{"compound": "NbCo2Al", "space_group": "P4/mmm, no. 123", "method": "MACE-MPA-0 (machine-learned potential)", "mean atomic volume [A^3/atom]": 13.0}